First-principles data

the reaction MoF6(g) + 2 (CH3)3CNH2(g) → Mo(s) + 2 CH3C(CH2)CH3(g) + N2(g) + 6 HF(g) / ωB97M(2) with measured sublimation enthalpies (remark: the same calculation in ωB97M-V missed its lab check) / ΔH_rxn(298 K) 2.12 eV